Simulation summary

r2SCAN meta-GGA run on AlNiW (100) surface (space group Cmmm), slab thickness = 8.1 Å finished: density of states within about 0.2 eV of the Fermi level = 0.848 states/eV per atom
HISS run on NbZr2Te6 (space group C2/m), two-dimensional structure, layer count 1 finished: density of states within about 0.2 eV of the Fermi level = 0.350 states/eV per atom
r2SCAN meta-GGA run on Ti4Ru (space group R-3m), (11-20) surface, 4.4 Å film finished: density of states within about 0.2 eV of the Fermi level = 1.582 states/eV per atom
r2SCAN meta-GGA run on Ni4Co3Fe (11-20) surface (space group R3m), slab thickness = 3.7 Å finished: density of states within about 0.2 eV of the Fermi level = 0.840 states/eV per atom, spin polarisation near the Fermi level = -80.31 %, largest spin moment on one atom = 3.212 μB
optB86b-vdW run on AgY2Se (space group Cmcm) finished: density of states within about 0.2 eV of the Fermi level = 0.549 states/eV per atom
r2SCAN meta-GGA run on SbP (space group P-1), sheet, 4 layers finished: density of states within about 0.2 eV of the Fermi level = 0.148 states/eV per atom
r2SCAN meta-GGA run on Cu2AlTeSe2 (space group Cmc21), (100) surface, 5.9 Å film finished: density of states within about 0.2 eV of the Fermi level = 0.843 states/eV per atom
r2SCAN+SOC run on CuPt3 (110) surface (space group P4/mmm), slab thickness = 5.8 Å finished: density of states within about 0.2 eV of the Fermi level = 1.222 states/eV per atom
DFT (PBEsol) run on SnInCu (space group P4_2/mmc) finished: density of states within about 0.2 eV of the Fermi level = 0.345 states/eV per atom
HISS run on AlZn4Pd5 (space group P4/mmm) finished: density of states within about 0.2 eV of the Fermi level = 0.243 states/eV per atom
DFT (PBEsol) run on FeNb2 (100) surface (space group I4/mmm), slab thickness = 7.8 Å finished: density of states within about 0.2 eV of the Fermi level = 1.155 states/eV per atom, spin polarisation near the Fermi level = -13.53 %, largest spin moment on one atom = 1.836 μB
r2SCAN meta-GGA run on Bi2SnIn2Ca (010) surface (space group Pmc2_1), slab thickness = 10.7 Å (remark: doubtful: this method may have relaxed the cell to another structure than the given one) finished: density of states within about 0.2 eV of the Fermi level = 0.208 states/eV per atom